[DFT-LDA] Mn₉SiGe₂ in #164 (remark: doubtful: it includes the strain energy of another functional's geometry): ΔH_mix relative to Mn₃Ge (Pm3̄m) and Mn₃Si (Pm3̄m) = 44.58 meV atom⁻¹